Calculated properties

orthorhombic Sr₂MnUS₅ (space group Cmc2₁, #36) by DFT (r2SCAN) => average volume of strontium atoms by Bader partitioning 19.1 Å^3, average volume of manganese atoms by Bader partitioning 13.0 Å^3, average volume of uranium atoms by Bader partitioning 19.5 Å^3, average volume of sulfur atoms by Bader partitioning 29.9 Å^3
monoclinic Ag₆Si₂O₇ (space group C2/m, #12) by DFT (r2SCAN) => energy offset between the first and second valence bands 0.11 eV
rhombohedral Ba₂PdIr₃O₁₂ (space group R3̄m, #166) by DFT (r2SCAN) => resistivity × MFP, worst axis 70.0 ×10⁻¹⁶ Ω m², current spin polarization 8 %
tetragonal Ta₂MoB₂ (space group P4/mbm, #127) by DFT (r2SCAN) => minimum B–B interatomic distance 1.88 Å, first-neighbor distance r(Ta–B) 2.43 Å, first-neighbor distance r(Mo–B) 2.47 Å
tetragonal LaUO₂Cl₂ (space group P4mm, #99) by r²SCAN+U => energy offset ΔE to the next same-spin valence band 0.22 eV
Ra2BiCmO6 (space group C2/m) by hybrid DFT (HSE06) => calculated lowest direct bandgap 2.45 eV
Sc2CrTeO8 (space group Cmmm) by DFT (r2SCAN) => effective electron mass in the a direction 1.5 m_0, b-axis electron effective mass 6.7 m_0
Zn2In3Ga9 (space group Immm) by DFT (r2SCAN) => lightness in the CIE L*a*b* color space 95, CIE a* 0.00, color parameter b* 0.00, C* (CIELAB color) 0.00
2H-BaNiO₃ (space group P6₃/mmc, #194) by r²SCAN+U => mh* (ab plane) 3.5 m_0, hole mass parallel to the c-axis 3.8 m_0
cubic K₂BiIO₆ (space group Fm3̄m, #225) by DFT (r2SCAN) => principal EFG component Vzz at the K site 0.00 ×10²¹ V/m², principal EFG component Vzz at the Bi site 0.00 ×10²¹ V/m², principal EFG component Vzz at the I site 0.00 ×10²¹ V/m², principal EFG component Vzz at the O site 16.6 ×10²¹ V/m², EFG asymmetry parameter η at the O site 0.00, magnitude of e²qQ/h at the O site 10.3 MHz
Y2Cu3ZnGe4 (space group P-4m2) by DFT (r2SCAN) => average Bader charge of Y 1.73 e, average Bader charge of Cu -0.34 e, average Bader charge of Zn 0.13 e, average Bader charge of Ge -0.64 e
Ti4C2AsS (space group P-6m2) by DFT (r2SCAN) => C_abs/V of a small sphere in water (400–700 nm) 15 μm²/μm³, C_abs/V of a small sphere in water (700–1350 nm) 5.9 μm²/μm³
orthorhombic MgRh₆Al₅ (space group Immm, #71) by DFT (r2SCAN) => electronic density of states at the Fermi level N(EF) 0.13 per eV per atom
rhombohedral Ni₂RhSn₄ (space group R3̄m, #166) by DFT (r2SCAN) => first-neighbor distance r(Ni–Sn) 2.56 Å, first-neighbor distance r(Ni–Rh) 2.66 Å, first-neighbor distance r(Rh–Sn) 2.70 Å
KMnPuS3 (space group Cmcm) by r²SCAN+rVV10 => plutonium 5f band centre (filled states only, valence band top at zero) -0.74 eV, 3p-projected electron count per S site in the occupied bands 4.8, sulfur 3p band centre (filled states only, valence band top at zero) -3.26 eV
orthorhombic CaLaAl₂ (space group Amm2, #38) by DFT (r2SCAN) => atomic volume 29.4 Å^3/atom